Simulation summary

| compound | space group | case | theory | volume per atom [A^3/atom] |
|---|---|---|---|---|
| PtSe | R3m | +3% (0001) biaxial strain | r²SCAN | 19.8 |
| Cu2HgPbSe4 | I-42m | - | LDA | 24.2 |